Relaxed structures from a DFT study of the reaction O-Mn(EtCp)* + N2H4 → O-Mn(NHNH2)* + EtCpH (co-reactant's ligand exchange; following O-H* + Mn(EtCp)2 → O-Mn(EtCp)* + EtCpH; the grafted Mn is bonded to one O and one OH of the surface) on α-cristobalite SiO2(101) with 4.9 single silanols per nm²

They can include metastable forms and reference structures, such as a clean host or a free molecule. Learned potentials proposed many of the starting structures, and made any amorphous part.

A slab (C7H28MnN2O64Si32, net moment 1 μB), relaxed in r2SCAN+rVV10 with the first 40 atoms held:
134
Lattice="12.8567 0 0 -2.0524 12.6918 0 0 0 25" pbc="T T F"
H 7.08 2.814 6
H 3.353 5.987 6
H -0.375 9.16 6
H 8.755 12.333 6
H 1.73 0.184 6.474
H 10.859 3.357 6.474
H 7.132 6.53 6.474
H 3.405 9.703 6.474
O 5.86 1.102 7.332
O 2.133 4.275 7.332
O 11.262 7.448 7.332
O 7.535 10.621 7.332
Si 6.589 2.542 7.355
Si 2.862 5.715 7.355
Si -0.866 8.888 7.355
Si 8.264 12.061 7.355
Si 2.254 0.294 7.843
O 9.266 0.518 7.774
Si 11.383 3.467 7.843
O 5.539 3.691 7.774
Si 7.656 6.64 7.843
O 1.812 6.864 7.774
Si 3.929 9.813 7.843
O 10.942 10.037 7.774
O 0 2.816 7.898
O 9.129 5.989 7.898
O 5.402 9.162 7.898
O 1.675 12.335 7.898
Si 5.232 0.017 8.345
O 2.383 1.84 8.29
Si 1.505 3.19 8.345
O 11.512 5.013 8.29
Si 10.634 6.363 8.345
O 7.785 8.186 8.29
Si 6.907 9.536 8.345
O 4.058 11.358 8.29
O 7.806 2.577 8.414
O 4.078 5.75 8.414
O 0.351 8.923 8.414
O 9.48 12.096 8.414
Si 9.103 1.718 8.854
O 10.405 2.674 8.865
Si 5.376 4.89 8.86
O 6.68 5.844 8.866
Si 1.651 8.071 8.862
O 2.961 9.015 8.861
Si 10.78 11.239 8.853
O -0.778 12.198 8.862
O 5.299 0.677 9.806
O 1.507 3.826 9.828
O 10.632 6.987 9.834
O 6.938 10.17 9.824
O 10.584 10.666 10.349
O 8.902 1.138 10.352
O 5.174 4.334 10.369
O 1.458 7.567 10.387
O 1.727 11.688 11.122
Si 4.555 0.408 11.206
O 5.482 8.485 11.235
Si 6.244 9.916 11.247
O -0.041 2.238 11.253
Si 0.815 3.615 11.266
O 9.142 5.362 11.279
Si 9.946 6.772 11.273
O 3.539 1.637 11.461
O 5.198 11.115 11.54
O -0.138 4.875 11.596
O 8.944 7.999 11.595
Si 9.337 1.35 11.898
Si 5.586 4.515 11.927
Si 1.885 7.83 11.934
Si 11.058 10.913 11.881
O 10.806 0.762 12.186
O 7.07 3.949 12.207
O 3.349 7.204 12.212
O -0.328 10.338 12.151
O -1.715 12.491 12.219
O 5.717 0.449 12.35
O 9.424 2.917 12.272
O 5.655 6.075 12.342
Si 12.354 1.162 12.384
O 1.97 3.567 12.4
Si 8.625 4.312 12.41
O 11.097 6.798 12.41
Si 4.912 7.505 12.406
O 2.003 9.378 12.352
O 7.387 9.978 12.391
Si 1.213 10.808 12.419
Si 3.279 2.658 12.69
Si 8.724 9.131 12.736
Si 4.957 12.235 12.678
O 8.281 0.534 12.828
O 4.546 3.666 12.844
Si -0.406 5.978 12.754
O 9.99 10.13 12.822
O 0.823 7.021 12.86
O 1.498 11.699 13.703
O 5.201 8.248 13.836
H 3.094 0.779 13.893
O -0.247 1.817 13.856
O 8.882 4.965 13.882
O 2.964 1.757 14.009
H 6.119 8.203 14.144
H 4.888 10.5 14.108
O 4.624 11.434 14.084
H 0.659 1.732 14.183
H 9.8 4.955 14.185
O -0.741 5.234 14.165
O 8.373 8.424 14.163
H -0.331 4.378 14.33
H 8.809 7.592 14.373
H 5.117 1.024 14.566
H -0.172 9.312 14.684
H 2.326 8.356 15.062
H -0.647 11.757 15.105
Mn 2.663 11.264 15.283
H 10.784 10.745 15.376
N 5.136 0.591 15.488
C -0.189 9.728 15.697
C -1.069 10.972 15.736
H 6.726 1.79 15.837
C 2.341 9.173 15.768
H 7.037 0.186 15.883
H 4.396 1.038 16.017
N 6.375 0.897 16.173
C 1.218 9.942 16.165
H -0.637 8.949 16.327
H 4.493 9.296 16.317
C 3.487 9.673 16.438
H -1.161 11.362 16.751
C 1.677 10.953 17.065
C 3.096 10.771 17.248
H 1.058 11.673 17.582
H 3.736 11.353 17.894

A slab (C7H28MnN2O64Si32, net moment 5 μB), relaxed in r2SCAN+rVV10 with the first 40 atoms held:
134
Lattice="12.8567 0 0 -2.0524 12.6918 0 0 0 25" pbc="T T F"
H 7.08 2.814 6
H 3.353 5.987 6
H -0.375 9.16 6
H 8.755 12.333 6
H 1.73 0.184 6.474
H 10.859 3.357 6.474
H 7.132 6.53 6.474
H 3.405 9.703 6.474
O 5.86 1.102 7.332
O 2.133 4.275 7.332
O 11.262 7.448 7.332
O 7.535 10.621 7.332
Si 6.589 2.542 7.355
Si 2.862 5.715 7.355
Si -0.866 8.888 7.355
Si 8.264 12.061 7.355
Si 2.254 0.294 7.843
O 9.266 0.518 7.774
Si 11.383 3.467 7.843
O 5.539 3.691 7.774
Si 7.656 6.64 7.843
O 1.812 6.864 7.774
Si 3.929 9.813 7.843
O 10.942 10.037 7.774
O 0 2.816 7.898
O 9.129 5.989 7.898
O 5.402 9.162 7.898
O 1.675 12.335 7.898
Si 5.232 0.017 8.345
O 2.383 1.84 8.29
Si 1.505 3.19 8.345
O 11.512 5.013 8.29
Si 10.634 6.363 8.345
O 7.785 8.186 8.29
Si 6.907 9.536 8.345
O 4.058 11.358 8.29
O 7.806 2.577 8.414
O 4.078 5.75 8.414
O 0.351 8.923 8.414
O 9.48 12.096 8.414
Si 9.104 1.718 8.85
O 10.406 2.675 8.865
Si 5.377 4.891 8.859
O 6.68 5.845 8.865
Si 1.651 8.071 8.864
O 2.96 9.015 8.86
Si 10.777 11.238 8.851
O -0.777 12.194 8.863
O 5.303 0.657 9.817
O 1.513 3.817 9.834
O 10.638 6.992 9.831
O 6.938 10.17 9.824
O 8.904 1.137 10.346
O 10.548 10.667 10.341
O 5.18 4.329 10.366
O 1.464 7.566 10.39
O 1.728 11.665 11.135
Si 4.564 0.379 11.219
O 5.483 8.481 11.23
Si 6.248 9.909 11.249
O -0.009 2.203 11.254
Si 0.834 3.588 11.276
O 9.16 5.352 11.265
Si 9.957 6.764 11.27
O 3.553 1.612 11.482
O -0.131 4.836 11.617
O 8.946 7.981 11.601
O 5.209 11.11 11.554
Si 9.354 1.35 11.885
Si 5.608 4.513 11.919
Si 1.893 7.813 11.94
Si 11.042 10.885 11.869
O -0.35 10.273 12.077
O 10.818 0.743 12.16
O 7.092 3.94 12.191
O 3.362 7.197 12.211
O -1.704 12.457 12.233
O 9.455 2.915 12.261
O 5.676 6.072 12.332
O 5.708 0.4 12.382
Si 12.366 1.132 12.38
O 1.991 3.537 12.41
Si 8.646 4.305 12.399
O 11.112 6.784 12.402
Si 4.926 7.498 12.405
O 1.994 9.361 12.373
O 7.388 9.961 12.395
Si 1.167 10.77 12.4
Si 3.314 2.649 12.701
Si 8.721 9.111 12.743
Si 4.985 12.232 12.693
O 8.289 0.555 12.818
O 4.572 3.667 12.84
Si -0.399 5.957 12.759
O 9.984 10.111 12.825
O 0.841 6.984 12.857
O 1.352 11.648 13.713
O 5.221 8.233 13.835
H 3.111 0.789 13.912
O -0.26 1.788 13.855
O 8.899 4.958 13.871
O 3.059 1.767 14.048
O 4.721 11.461 14.126
H 0.631 1.691 14.215
H 9.818 4.951 14.175
O -0.754 5.231 14.175
H 6.133 8.168 14.156
O 8.369 8.404 14.169
H 5.003 10.534 14.178
H -0.324 4.393 14.371
H 8.816 7.58 14.389
H 0.026 8.878 14.714
H 5.11 1.391 14.958
H 2.651 8.285 15.112
H -0.828 11.172 15.302
Mn 2.586 11.378 15.275
H 10.768 9.944 15.468
H 7.154 0.251 15.83
N 5.244 0.797 15.775
C -0.073 9.194 15.759
C 2.518 9.053 15.861
C -1.132 10.286 15.865
H 6.936 1.843 16.14
N 6.571 0.914 16.327
H -0.42 8.304 16.301
C 1.276 9.59 16.281
H 4.599 1.143 16.478
H 4.612 9.447 16.537
C 3.557 9.674 16.607
H -1.291 10.583 16.904
C 1.559 10.564 17.278
C 2.962 10.602 17.493
H 0.827 11.155 17.811
H 3.484 11.241 18.19

A slab (C7H28MnN2O64Si32, net moment 1 μB), relaxed in r2SCAN+rVV10 with the first 40 atoms held:
134
Lattice="12.8567 0 0 -2.0524 12.6918 0 0 0 25" pbc="T T F"
H 7.08 2.814 6
H 3.353 5.987 6
H -0.375 9.16 6
H 8.755 12.333 6
H 1.73 0.184 6.474
H 10.859 3.357 6.474
H 7.132 6.53 6.474
H 3.405 9.703 6.474
O 5.86 1.102 7.332
O 2.133 4.275 7.332
O 11.262 7.448 7.332
O 7.535 10.621 7.332
Si 6.589 2.542 7.355
Si 2.862 5.715 7.355
Si -0.866 8.888 7.355
Si 8.264 12.061 7.355
Si 2.254 0.294 7.843
O 9.266 0.518 7.774
Si 11.383 3.467 7.843
O 5.539 3.691 7.774
Si 7.656 6.64 7.843
O 1.812 6.864 7.774
Si 3.929 9.813 7.843
O 10.942 10.037 7.774
O 0 2.816 7.898
O 9.129 5.989 7.898
O 5.402 9.162 7.898
O 1.675 12.335 7.898
Si 5.232 0.017 8.345
O 2.383 1.84 8.29
Si 1.505 3.19 8.345
O 11.512 5.013 8.29
Si 10.634 6.363 8.345
O 7.785 8.186 8.29
Si 6.907 9.536 8.345
O 4.058 11.358 8.29
O 7.806 2.577 8.414
O 4.078 5.75 8.414
O 0.351 8.923 8.414
O 9.48 12.096 8.414
Si 9.106 1.72 8.849
O 10.407 2.676 8.864
Si 5.376 4.891 8.858
O 6.68 5.845 8.865
Si 1.65 8.069 8.859
O 2.958 9.015 8.863
Si 10.777 11.238 8.85
O -0.776 12.192 8.864
O 5.301 0.637 9.828
O 1.526 3.818 9.832
O 10.654 7.001 9.825
O 6.918 10.164 9.83
O 8.916 1.149 10.347
O 10.543 10.671 10.342
O 5.179 4.327 10.363
O 1.448 7.542 10.375
Si 4.595 0.36 11.247
O 0.045 2.163 11.241
O 9.171 5.346 11.226
O 1.742 11.651 11.184
Si 0.858 3.564 11.274
Si 9.97 6.755 11.259
O 5.48 8.489 11.266
Si 6.251 9.915 11.273
O 3.577 1.59 11.516
O -0.133 4.79 11.622
O 8.957 7.964 11.597
O 5.227 11.119 11.606
Si 9.378 1.371 11.882
Si 5.628 4.513 11.91
Si 1.897 7.764 11.918
Si 11.045 10.863 11.869
O 10.841 0.748 12.145
O -0.347 10.233 12.054
O 7.113 3.932 12.159
O 3.363 7.136 12.162
O 9.499 2.937 12.255
O 5.703 6.071 12.324
O -1.69 12.429 12.263
O 5.726 0.374 12.413
Si 12.389 1.115 12.375
O 2.015 3.528 12.407
Si 8.662 4.312 12.373
O 11.123 6.756 12.393
Si 4.914 7.477 12.408
O 2.005 9.311 12.359
O 7.414 9.946 12.397
Si 1.169 10.71 12.398
Si 3.345 2.652 12.711
Si 8.733 9.084 12.748
O 8.309 0.608 12.819
O 4.594 3.675 12.842
Si -0.398 5.918 12.754
O 0.846 6.945 12.848
O 10.001 10.082 12.83
Si 5.034 12.247 12.754
O 1.312 11.553 13.748
O -0.245 1.799 13.842
O 8.899 5.005 13.832
H 3.076 0.823 13.938
O 5.115 8.176 13.869
O 3.087 1.794 14.08
H 0.65 1.731 14.198
H 9.808 4.97 14.163
O -0.74 5.199 14.176
H 6.028 8.247 14.18
O 8.408 8.36 14.171
O 4.932 11.556 14.221
H -0.38 4.318 14.324
H 8.728 7.459 14.293
H 4.605 10.648 14.258
H -1.141 9.254 14.842
H 4.862 0.588 14.93
H 1.313 8.278 14.895
H -1.269 11.738 15.135
Mn 1.766 11.026 15.504
H 10.04 10.972 15.509
C 1.407 8.969 15.72
N 4.882 0.066 15.807
C -1.094 9.697 15.841
C -1.778 11.061 15.827
H 3.803 12.515 15.964
H 3.579 8.847 16.227
C 0.336 9.736 16.284
C 2.603 9.26 16.433
H 11.205 9.02 16.499
H 4.609 1.865 16.669
H -1.768 11.521 16.817
N 4.45 0.892 16.914
H 3.445 0.768 16.973
C 0.893 10.52 17.349
C 2.28 10.206 17.43
H 0.357 11.179 18.015
H 2.987 10.693 18.087

A slab (C7H28MnN2O64Si32, net moment 3 μB), relaxed in r2SCAN+rVV10 with the first 40 atoms held:
134
Lattice="12.8567 0 0 -2.0524 12.6918 0 0 0 25" pbc="T T F"
H 7.08 2.814 6
H 3.353 5.987 6
H -0.375 9.16 6
H 8.755 12.333 6
H 1.73 0.184 6.474
H 10.859 3.357 6.474
H 7.132 6.53 6.474
H 3.405 9.703 6.474
O 5.86 1.102 7.332
O 2.133 4.275 7.332
O 11.262 7.448 7.332
O 7.535 10.621 7.332
Si 6.589 2.542 7.355
Si 2.862 5.715 7.355
Si -0.866 8.888 7.355
Si 8.264 12.061 7.355
Si 2.254 0.294 7.843
O 9.266 0.518 7.774
Si 11.383 3.467 7.843
O 5.539 3.691 7.774
Si 7.656 6.64 7.843
O 1.812 6.864 7.774
Si 3.929 9.813 7.843
O 10.942 10.037 7.774
O 0 2.816 7.898
O 9.129 5.989 7.898
O 5.402 9.162 7.898
O 1.675 12.335 7.898
Si 5.232 0.017 8.345
O 2.383 1.84 8.29
Si 1.505 3.19 8.345
O 11.512 5.013 8.29
Si 10.634 6.363 8.345
O 7.785 8.186 8.29
Si 6.907 9.536 8.345
O 4.058 11.358 8.29
O 7.806 2.577 8.414
O 4.078 5.75 8.414
O 0.351 8.923 8.414
O 9.48 12.096 8.414
Si 9.106 1.721 8.847
O 10.408 2.677 8.863
Si 5.376 4.89 8.856
O 6.679 5.845 8.865
Si 1.65 8.069 8.859
O 2.958 9.015 8.863
Si 10.776 11.238 8.851
O -0.775 12.191 8.864
O 5.309 0.635 9.829
O 1.529 3.824 9.83
O 10.662 7.004 9.823
O 6.905 10.155 9.835
O 8.921 1.153 10.346
O 10.538 10.678 10.345
O 5.178 4.309 10.355
O 1.444 7.541 10.374
Si 4.605 0.358 11.248
O 0.058 2.159 11.233
O 9.162 5.358 11.214
O 1.757 11.646 11.189
Si 0.862 3.565 11.27
Si 9.971 6.761 11.253
O 5.472 8.509 11.312
Si 6.253 9.93 11.292
O 3.577 1.583 11.508
O -0.134 4.785 11.624
O 8.965 7.975 11.587
O 5.247 11.149 11.626
Si 9.39 1.386 11.875
Si 5.632 4.503 11.899
Si 1.895 7.756 11.918
Si 11.05 10.865 11.869
O -0.34 10.237 12.034
O 10.85 0.758 12.14
O 9.517 2.956 12.24
O 7.117 3.924 12.15
O 3.357 7.12 12.16
O 5.704 6.064 12.292
O -1.685 12.43 12.27
O 5.724 0.38 12.425
Si 12.398 1.119 12.371
O 2.022 3.53 12.402
Si 8.663 4.319 12.36
O 11.121 6.75 12.392
Si 4.907 7.464 12.424
O 2 9.302 12.365
O 7.43 9.956 12.4
Si 1.173 10.706 12.396
Si 3.348 2.649 12.699
Si 8.744 9.085 12.748
O 8.32 0.641 12.821
O 4.603 3.663 12.838
Si -0.4 5.914 12.755
O 10.016 10.08 12.838
Si 5.048 12.276 12.777
O 0.843 6.941 12.851
O -0.235 1.812 13.835
O 8.894 5.016 13.821
O 1.286 11.538 13.756
H 3.057 0.815 13.917
O 5.083 8.089 13.912
O 3.086 1.784 14.067
H 0.664 1.752 14.182
H 9.803 4.989 14.15
O -0.741 5.19 14.177
H 8.685 7.416 14.24
H 5.982 8.293 14.199
O 8.436 8.344 14.165
H -0.411 4.293 14.3
O 4.986 11.634 14.262
H 4.257 11.011 14.468
H -0.547 8.938 14.616
H 4.947 0.781 14.871
H 2.066 8.252 14.868
Mn 2.003 11.143 15.468
H 10.207 9.813 15.62
H -1.432 11.092 15.564
N 4.978 0.26 15.749
C 1.985 8.933 15.701
C -0.611 9.093 15.698
H 5.958 0.073 15.944
C 11.173 10.128 16.013
H -0.901 8.12 16.116
C 0.749 9.438 16.223
H 4.107 9.242 16.29
C 3.065 9.489 16.416
H 4.683 2.01 16.691
H 3.433 0.98 16.765
N 4.443 1.034 16.847
H 11.066 10.273 17.089
C 1.06 10.322 17.277
C 2.489 10.388 17.375
H 0.356 10.862 17.89
H 3.036 11.003 18.076

A slab (C7H28MnN2O64Si32, net moment 1 μB), relaxed in r2SCAN+rVV10 with the first 40 atoms held:
134
Lattice="12.8567 0 0 -2.0524 12.6918 0 0 0 25" pbc="T T F"
H 7.08 2.814 6
H 3.353 5.987 6
H -0.375 9.16 6
H 8.755 12.333 6
H 1.73 0.184 6.474
H 10.859 3.357 6.474
H 7.132 6.53 6.474
H 3.405 9.703 6.474
O 5.86 1.102 7.332
O 2.133 4.275 7.332
O 11.262 7.448 7.332
O 7.535 10.621 7.332
Si 6.589 2.542 7.355
Si 2.862 5.715 7.355
Si -0.866 8.888 7.355
Si 8.264 12.061 7.355
Si 2.254 0.294 7.843
O 9.266 0.518 7.774
Si 11.383 3.467 7.843
O 5.539 3.691 7.774
Si 7.656 6.64 7.843
O 1.812 6.864 7.774
Si 3.929 9.813 7.843
O 10.942 10.037 7.774
O 0 2.816 7.898
O 9.129 5.989 7.898
O 5.402 9.162 7.898
O 1.675 12.335 7.898
Si 5.232 0.017 8.345
O 2.383 1.84 8.29
Si 1.505 3.19 8.345
O 11.512 5.013 8.29
Si 10.634 6.363 8.345
O 7.785 8.186 8.29
Si 6.907 9.536 8.345
O 4.058 11.358 8.29
O 7.806 2.577 8.414
O 4.078 5.75 8.414
O 0.351 8.923 8.414
O 9.48 12.096 8.414
Si 9.101 1.716 8.856
O 10.405 2.673 8.865
Si 5.377 4.891 8.859
O 6.681 5.845 8.866
Si 1.651 8.072 8.861
O 2.961 9.013 8.862
Si 10.781 11.239 8.853
O -0.778 12.198 8.862
O 5.305 0.675 9.802
O 1.515 3.823 9.831
O 10.635 6.982 9.836
O 6.927 10.183 9.819
O 8.893 1.136 10.352
O 5.177 4.337 10.369
O 1.45 7.568 10.387
O 10.589 10.671 10.353
O 1.721 11.684 11.121
Si 4.564 0.397 11.201
O -0.029 2.222 11.244
O 5.476 8.506 11.227
Si 6.233 9.947 11.249
Si 0.826 3.599 11.267
O 9.164 5.339 11.284
Si 9.955 6.757 11.277
O 3.546 1.635 11.438
O -0.127 4.857 11.605
O 8.947 7.977 11.602
O 5.2 11.14 11.571
Si 9.33 1.32 11.9
Si 5.592 4.523 11.925
Si 1.885 7.826 11.931
Si 11.063 10.905 11.887
O 10.813 0.747 12.159
O 7.073 3.957 12.213
O 3.351 7.198 12.197
O -0.323 10.332 12.162
O -1.709 12.482 12.243
O 5.706 0.439 12.349
O 9.413 2.888 12.289
O 5.66 6.087 12.336
Si 12.352 1.153 12.374
O 1.976 3.538 12.408
Si 8.634 4.294 12.414
O 11.108 6.784 12.412
Si 4.911 7.515 12.385
O 2.008 9.372 12.359
O 7.393 9.973 12.381
Si 1.22 10.804 12.422
Si 3.302 2.645 12.673
Si 8.722 9.122 12.73
O 8.312 0.484 12.841
O 4.55 3.674 12.841
Si -0.396 5.965 12.756
O 9.994 10.115 12.823
Si 4.935 12.244 12.752
O 0.831 7.011 12.863
O 1.51 11.689 13.712
H 3.103 0.735 13.834
O -0.27 1.825 13.846
O 5.185 8.264 13.82
O 8.893 4.951 13.887
H 4.785 10.332 13.934
O 3.027 1.718 13.992
H 6.107 8.25 14.118
O 4.575 11.275 14.055
H 0.624 1.719 14.197
H 9.817 4.958 14.175
O -0.722 5.217 14.169
O 8.366 8.417 14.16
H -0.357 4.333 14.293
H 8.772 7.564 14.346
H -0.152 9.411 14.719
H 4.582 1.129 14.922
N 6.553 0.962 15.093
H 2.304 8.359 15.088
H -0.562 11.865 15.156
H 6.699 1.951 15.285
Mn 2.761 11.256 15.259
H 10.848 10.88 15.421
N 5.218 0.568 15.489
H 7.202 0.427 15.66
C -0.146 9.826 15.732
C 2.361 9.187 15.78
C -1 11.087 15.783
C 1.273 10.004 16.178
H 4.526 9.255 16.279
H -0.6 9.055 16.368
C 3.533 9.66 16.419
H 5.039 0.826 16.458
H -1.083 11.471 16.801
C 1.78 11.014 17.054
C 3.197 10.786 17.217
H 1.189 11.76 17.568
H 3.864 11.327 17.875

A slab (C7H28MnN2O64Si32, net moment 5 μB), relaxed in r2SCAN+rVV10 with the first 40 atoms held:
134
Lattice="12.8567 0 0 -2.0524 12.6918 0 0 0 25" pbc="T T F"
H 7.08 2.814 6
H 3.353 5.987 6
H -0.375 9.16 6
H 8.755 12.333 6
H 1.73 0.184 6.474
H 10.859 3.357 6.474
H 7.132 6.53 6.474
H 3.405 9.703 6.474
O 5.86 1.102 7.332
O 2.133 4.275 7.332
O 11.262 7.448 7.332
O 7.535 10.621 7.332
Si 6.589 2.542 7.355
Si 2.862 5.715 7.355
Si -0.866 8.888 7.355
Si 8.264 12.061 7.355
Si 2.254 0.294 7.843
O 9.266 0.518 7.774
Si 11.383 3.467 7.843
O 5.539 3.691 7.774
Si 7.656 6.64 7.843
O 1.812 6.864 7.774
Si 3.929 9.813 7.843
O 10.942 10.037 7.774
O 0 2.816 7.898
O 9.129 5.989 7.898
O 5.402 9.162 7.898
O 1.675 12.335 7.898
Si 5.232 0.017 8.345
O 2.383 1.84 8.29
Si 1.505 3.19 8.345
O 11.512 5.013 8.29
Si 10.634 6.363 8.345
O 7.785 8.186 8.29
Si 6.907 9.536 8.345
O 4.058 11.358 8.29
O 7.806 2.577 8.414
O 4.078 5.75 8.414
O 0.351 8.923 8.414
O 9.48 12.096 8.414
Si 9.104 1.719 8.85
O 10.406 2.674 8.865
Si 5.377 4.891 8.858
O 6.68 5.846 8.865
Si 1.652 8.071 8.863
O 2.96 9.016 8.861
Si 10.778 11.238 8.851
O -0.777 12.194 8.863
O 5.302 0.657 9.817
O 1.514 3.813 9.836
O 10.64 6.993 9.83
O 6.934 10.171 9.825
O 8.901 1.138 10.346
O 10.549 10.668 10.342
O 5.181 4.327 10.363
O 1.465 7.561 10.387
O 1.724 11.668 11.137
Si 4.563 0.381 11.218
O 5.48 8.485 11.231
O -0.008 2.2 11.257
Si 0.837 3.584 11.279
O 9.165 5.35 11.262
Si 9.96 6.763 11.27
Si 6.247 9.911 11.252
O 3.552 1.615 11.48
O -0.128 4.832 11.621
O 8.947 7.977 11.601
O 5.21 11.112 11.565
Si 9.354 1.35 11.884
Si 5.613 4.514 11.914
Si 1.897 7.809 11.936
Si 11.043 10.882 11.871
O -0.349 10.271 12.08
O 10.817 0.738 12.155
O 7.096 3.939 12.185
O 3.365 7.192 12.21
O -1.704 12.454 12.239
O 9.46 2.915 12.262
O 5.684 6.074 12.323
O 5.705 0.404 12.38
Si 12.364 1.128 12.381
O 1.991 3.529 12.416
Si 8.65 4.304 12.397
O 11.116 6.782 12.401
Si 4.928 7.497 12.404
O 1.998 9.358 12.363
O 7.39 9.959 12.396
Si 1.17 10.766 12.4
Si 3.322 2.651 12.701
Si 8.722 9.107 12.743
Si 4.981 12.24 12.696
O 8.289 0.559 12.82
O 4.574 3.675 12.838
Si -0.396 5.956 12.759
O 9.986 10.106 12.825
O 0.844 6.983 12.856
O 1.359 11.633 13.719
O 5.224 8.223 13.838
H 3.128 0.788 13.908
O -0.27 1.785 13.857
O 8.9 4.962 13.867
O 3.085 1.765 14.051
O 4.708 11.48 14.135
H 0.613 1.677 14.228
H 9.818 4.951 14.174
O -0.751 5.235 14.178
H 6.137 8.158 14.156
O 8.371 8.398 14.169
H 5.037 10.571 14.212
H -0.319 4.398 14.377
H 8.811 7.569 14.381
H -0.015 8.836 14.717
H 2.604 8.256 15.048
H 4.781 1.376 15.266
H -0.826 11.147 15.282
Mn 2.581 11.311 15.283
H 10.747 9.948 15.477
H 7.064 0.377 15.692
C 2.485 9 15.823
C -0.107 9.16 15.76
C -1.143 10.275 15.861
N 5.118 0.705 15.957
H 6.731 1.908 16.169
N 6.496 0.933 16.32
H -0.472 8.282 16.308
C 1.252 9.53 16.278
H 4.589 9.35 16.495
C 3.538 9.587 16.581
H 4.568 0.856 16.797
H -1.286 10.591 16.896
C 1.552 10.46 17.311
C 2.957 10.481 17.509
H 0.829 11.035 17.873
H 3.491 11.088 18.225

A slab (C7H24MnO64Si32, net moment 5 μB), relaxed in r2SCAN+rVV10 with the first 40 atoms held:
128
Lattice="12.8567 0 0 -2.0524 12.6918 0 0 0 25" pbc="T T F"
H 7.08 2.814 6
H 3.353 5.987 6
H -0.375 9.16 6
H 8.755 12.333 6
H 1.73 0.184 6.474
H 10.859 3.357 6.474
H 7.132 6.53 6.474
H 3.405 9.703 6.474
O 5.86 1.102 7.332
O 2.133 4.275 7.332
O 11.262 7.448 7.332
O 7.535 10.621 7.332
Si 6.589 2.542 7.355
Si 2.862 5.715 7.355
Si -0.866 8.888 7.355
Si 8.264 12.061 7.355
Si 2.254 0.294 7.843
O 9.266 0.518 7.774
Si 11.383 3.467 7.843
O 5.539 3.691 7.774
Si 7.656 6.64 7.843
O 1.812 6.864 7.774
Si 3.929 9.813 7.843
O 10.942 10.037 7.774
O 0 2.816 7.898
O 9.129 5.989 7.898
O 5.402 9.162 7.898
O 1.675 12.335 7.898
Si 5.232 0.017 8.345
O 2.383 1.84 8.29
Si 1.505 3.19 8.345
O 11.512 5.013 8.29
Si 10.634 6.363 8.345
O 7.785 8.186 8.29
Si 6.907 9.536 8.345
O 4.058 11.358 8.29
O 7.806 2.577 8.414
O 4.078 5.75 8.414
O 0.351 8.923 8.414
O 9.48 12.096 8.414
Si 9.106 1.721 8.85
O 10.408 2.675 8.865
Si 5.376 4.892 8.857
O 6.68 5.847 8.865
Si 1.646 8.066 8.854
O 2.958 9.011 8.865
Si 10.78 11.239 8.851
O -0.775 12.194 8.863
O 5.29 0.656 9.823
O 1.542 3.824 9.826
O 10.653 7.003 9.824
O 6.934 10.129 9.848
O 10.566 10.679 10.348
O 8.916 1.154 10.352
O 5.177 4.333 10.362
O 1.403 7.515 10.352
Si 4.596 0.345 11.242
O 0.082 2.145 11.22
O 9.192 5.336 11.227
O 1.808 11.604 11.153
Si 0.88 3.555 11.267
Si 9.99 6.747 11.267
O 5.492 8.49 11.332
Si 6.307 9.89 11.311
O 3.557 1.537 11.57
O -0.136 4.759 11.613
O 8.979 7.953 11.625
O 5.297 11.113 11.632
Si 9.411 1.369 11.878
Si 5.637 4.489 11.908
Si 1.9 7.694 11.883
Si 11.092 10.869 11.869
O 3.368 7.033 12.025
O -0.296 10.241 12.038
O 10.875 0.744 12.117
O 7.127 3.911 12.125
O 9.516 2.931 12.27
O 2.044 9.237 12.327
O -1.646 12.433 12.272
O 5.753 0.382 12.388
Si 12.424 1.113 12.365
O 2.038 3.534 12.396
Si 8.669 4.304 12.368
O 5.709 6.04 12.369
O 11.154 6.736 12.388
Si 4.885 7.429 12.392
O 7.463 9.916 12.439
Si 1.239 10.656 12.367
Si 3.345 2.639 12.739
Si 5.052 12.272 12.723
O 8.359 0.585 12.831
O 4.615 3.641 12.833
Si -0.383 5.879 12.756
O 0.879 6.886 12.849
Si 8.808 9.071 12.792
O 10.05 10.101 12.835
O 1.453 11.444 13.731
O -0.233 1.819 13.823
O 8.862 5.003 13.829
O 5.022 8.157 13.847
H 3.179 0.9 14.113
O 3.048 1.862 14.138
H 0.631 1.69 14.236
H 9.767 5.017 14.17
O -0.725 5.147 14.17
O 8.662 8.37 14.242
O 4.762 11.573 14.195
H -0.422 4.237 14.274
H 8.553 7.413 14.26
H 5.384 10.885 14.463
H 4.961 7.601 14.627
H -0.565 12.046 15.122
Mn 2.702 11.286 15.182
C -0.881 12.274 16.142
H -1.969 12.203 16.187
H 1.447 0.616 16.365
H -0.545 10.286 16.9
H 3.79 0.847 17.081
C -0.231 11.307 17.131
C 2.085 12.517 17.133
H 6.355 0.084 17.225
H 1.813 9.203 17.24
C 2.132 10.236 17.204
C 3.482 10.7 17.243
C 1.267 11.357 17.158
C 3.447 12.117 17.206
H 4.365 10.085 17.341
H -0.612 11.519 18.137
